Calculated properties

crystal  symmetry  case  theory  remark  formation energy with Fermi level at valence band top (charge +1) [eV]
aluminum oxide (Al₂O₃)  No. 60  Liᵢ defect, in the growth limit that most favours this defect  r2SCAN with HSE06 band edges  further charges may be stable  0.86